RPBE predicts that hexagonal SrPt₃Al₂ [P6/mmm] (remark: not checked against measurements; the lattice has imaginary phonons at 295 K in one or more functionals) has a ρ₀λ product along a (constant mean free path approximation) of 36.6 ×10⁻¹⁶ Ω m², a ρλ along the c axis at constant λ of 7.64 ×10⁻¹⁶ Ω m² and a directionally averaged resistivity–mean free path product, constant-λ approximation of 16.2 ×10⁻¹⁶ Ω m². HSE predicts that orthorhombic ScGe [Cmcm] (r2SCAN structure, axes c < a < b) has a ρ₀λ product along a (constant mean free path approximation) of 52.8 ×10⁻¹⁶ Ω m², a resistivity–mean free path product for transport along b, constant-λ approximation of 29.4 ×10⁻¹⁶ Ω m², a ρλ along the c axis at constant λ of 7.38 ×10⁻¹⁶ Ω m² and a ρλ (constant λ, from direction-averaged σ) of 15.9 ×10⁻¹⁶ Ω m². r²SCAN+SOC gives hexagonal WRh₃ [P6₃/mmc] (remark: not checked against measurements) a ρ₀λ product along a (constant mean free path approximation) of 11.8 ×10⁻¹⁶ Ω m², a ρλ along the c axis at constant λ of 8.56 ×10⁻¹⁶ Ω m² and a directionally averaged resistivity–mean free path product, constant-λ approximation of 10.5 ×10⁻¹⁶ Ω m². GGA-PBEsol predicts that ScNiSn [P-62m] (r2SCAN structure) has a ρ₀λ product along a (constant mean free path approximation) of 133 ×10⁻¹⁶ Ω m², a ρλ along the c axis at constant λ of 10.1 ×10⁻¹⁶ Ω m² and a ρλ (constant λ, from direction-averaged σ) of 26.2 ×10⁻¹⁶ Ω m². r²SCAN+SOC predicts that ZrNiSb [Pnma] (r2SCAN structure, axes b < a < c) has a ρ₀λ product along a (constant mean free path approximation) of 15.6 ×10⁻¹⁶ Ω m², a resistivity–mean free path product for transport along b, constant-λ approximation of 24.3 ×10⁻¹⁶ Ω m², a ρλ along the c axis at constant λ of 29.7 ×10⁻¹⁶ Ω m² and a ρλ (constant λ, from direction-averaged σ) of 21.6 ×10⁻¹⁶ Ω m². GGA-PBEsol predicts that cubic HfB₁₂ [Fm3̄m] (r2SCAN structure) has a ρ₀ × λ, isotropic constant electron mean free path of 13.0 ×10⁻¹⁶ Ω m². GGA-PBEsol predicts that Li2CdPb [F-43m] (r2SCAN structure) (remark: the lattice has imaginary phonons at 295 K in one or more functionals) has a ρ₀ × λ, isotropic constant electron mean free path of 34.5 ×10⁻¹⁶ Ω m². RPBE predicts that orthorhombic Ni₂Si [Pnma] (remark: not checked against measurements) has a ρ₀λ product along a (constant mean free path approximation) of 11.1 ×10⁻¹⁶ Ω m², a resistivity–mean free path product for transport along b, constant-λ approximation of 12.2 ×10⁻¹⁶ Ω m², a ρλ along the c axis at constant λ of 12.9 ×10⁻¹⁶ Ω m² and a directionally averaged resistivity–mean free path product, constant-λ approximation of 12.0 ×10⁻¹⁶ Ω m². r²SCAN predicts that tetragonal Ca₂SnGe₂ [P4/mbm] (r2SCAN structure) has a ρ₀λ product along a (constant mean free path approximation) of 17.5 ×10⁻¹⁶ Ω m², a ρλ along the c axis at constant λ of 26.1 ×10⁻¹⁶ Ω m² and a ρλ (constant λ, from direction-averaged σ) of 19.7 ×10⁻¹⁶ Ω m². r²SCAN+SOC gives ZrIrSn [P-62m] (r2SCAN structure) a ρ₀λ product along a (constant mean free path approximation) of 427 ×10⁻¹⁶ Ω m², a ρλ along the c axis at constant λ of 14.3 ×10⁻¹⁶ Ω m² and a ρλ (constant λ, from direction-averaged σ) of 40.3 ×10⁻¹⁶ Ω m². r²SCAN gives orthorhombic BaRu₃Sn₆ [Cmcm] (r2SCAN structure, axes c < a < b) a ρ₀λ product along a (constant mean free path approximation) of 38.2 ×10⁻¹⁶ Ω m², a resistivity–mean free path product for transport along b, constant-λ approximation of 309 ×10⁻¹⁶ Ω m², a ρλ along the c axis at constant λ of 18.9 ×10⁻¹⁶ Ω m² and a ρλ (constant λ, from direction-averaged σ) of 36.4 ×10⁻¹⁶ Ω m². r²SCAN predicts that tetragonal Ta₂Si [I4/mcm] (remark: not checked against measurements) has a ρ₀λ product along a (constant mean free path approximation) of 18.1 ×10⁻¹⁶ Ω m², a ρλ along the c axis at constant λ of 14.3 ×10⁻¹⁶ Ω m² and a directionally averaged resistivity–mean free path product, constant-λ approximation of 16.6 ×10⁻¹⁶ Ω m². LAK predicts that rhombohedral Mg₃Hg [R32] (r2SCAN structure) has a ρ₀λ product along a (constant mean free path approximation) of 17.0 ×10⁻¹⁶ Ω m², a ρλ along the c axis at constant λ of 18.8 ×10⁻¹⁶ Ω m² and a ρλ (constant λ, from direction-averaged σ) of 17.6 ×10⁻¹⁶ Ω m². HSE gives rock-salt ScAs [Fm-3m] (r2SCAN structure) a ρ₀ × λ, isotropic constant electron mean free path of 62.0 ×10⁻¹⁶ Ω m². r²SCAN gives BaHg [Pm-3m] (r2SCAN structure) a ρ₀ × λ, isotropic constant electron mean free path of 14.4 ×10⁻¹⁶ Ω m². HSE gives orthorhombic NbNiGe [Pnma] (r2SCAN structure, axes b < a < c) a ρ₀λ product along a (constant mean free path approximation) of 14.4 ×10⁻¹⁶ Ω m², a resistivity–mean free path product for transport along b, constant-λ approximation of 30.3 ×10⁻¹⁶ Ω m², a ρλ along the c axis at constant λ of 23.6 ×10⁻¹⁶ Ω m² and a ρλ (constant λ, from direction-averaged σ) of 20.7 ×10⁻¹⁶ Ω m². r²SCAN gives D0a Cu₃Al (r2SCAN structure, axes a < c < b) a ρ₀λ product along a (constant mean free path approximation) of 6.80 ×10⁻¹⁶ Ω m², a resistivity–mean free path product for transport along b, constant-λ approximation of 8.56 ×10⁻¹⁶ Ω m², a ρλ along the c axis at constant λ of 7.93 ×10⁻¹⁶ Ω m² and a ρλ (constant λ, from direction-averaged σ) of 7.69 ×10⁻¹⁶ Ω m². LAK predicts that hexagonal BaTl₂ [P6₃/mmc] (r2SCAN structure) has a ρ₀λ product along a (constant mean free path approximation) of 100 ×10⁻¹⁶ Ω m², a ρλ along the c axis at constant λ of 192 ×10⁻¹⁶ Ω m² and a ρλ (constant λ, from direction-averaged σ) of 119 ×10⁻¹⁶ Ω m². r²SCAN+SOC gives tetragonal LuB₄ [P4/mbm] (r2SCAN structure) a ρ₀λ product along a (constant mean free path approximation) of 40.7 ×10⁻¹⁶ Ω m², a ρλ along the c axis at constant λ of 18.2 ×10⁻¹⁶ Ω m² and a ρλ (constant λ, from direction-averaged σ) of 28.8 ×10⁻¹⁶ Ω m². GGA-PBEsol predicts that orthorhombic Y₃Cu₄Si₄ [Immm] (r2SCAN structure, axes a < b < c) has a ρ₀λ product along a (constant mean free path approximation) of 21.0 ×10⁻¹⁶ Ω m², a resistivity–mean free path product for transport along b, constant-λ approximation of 28.9 ×10⁻¹⁶ Ω m², a ρλ along the c axis at constant λ of 47.8 ×10⁻¹⁶ Ω m² and a ρλ (constant λ, from direction-averaged σ) of 29.1 ×10⁻¹⁶ Ω m². r²SCAN predicts that cubic ZrOs [Pm3̄m] (r2SCAN structure) has a ρ₀ × λ, isotropic constant electron mean free path of 19.8 ×10⁻¹⁶ Ω m². r²SCAN+SOC gives costibite CoSbS [Pmn2₁] (r2SCAN structure, axes a < b < c) (remark: its Fermi surface is small, so slight doping could change this greatly; it has a gap, or nearly one, in some functional, so may be no metal) a ρ₀λ product along a (constant mean free path approximation) of 421 ×10⁻¹⁶ Ω m², a resistivity–mean free path product for transport along b, constant-λ approximation of 671 ×10⁻¹⁶ Ω m², a ρλ along the c axis at constant λ of 571 ×10⁻¹⁶ Ω m² and a ρλ (constant λ, from direction-averaged σ) of 534 ×10⁻¹⁶ Ω m². GGA-PBEsol predicts that orthorhombic Y₂Ni₂Ga [Immm] (r2SCAN structure, axes a < b < c) has a ρ₀λ product along a (constant mean free path approximation) of 10.7 ×10⁻¹⁶ Ω m², a resistivity–mean free path product for transport along b, constant-λ approximation of 24.1 ×10⁻¹⁶ Ω m², a ρλ along the c axis at constant λ of 13.4 ×10⁻¹⁶ Ω m² and a ρλ (constant λ, from direction-averaged σ) of 14.3 ×10⁻¹⁶ Ω m². LAK predicts that HgPt2Se3 [P-3m1] (r2SCAN structure) has a ρ₀λ product along a (constant mean free path approximation) of 85.1 ×10⁻¹⁶ Ω m², a ρλ along the c axis at constant λ of 124 ×10⁻¹⁶ Ω m² and a ρλ (constant λ, from direction-averaged σ) of 95.1 ×10⁻¹⁶ Ω m².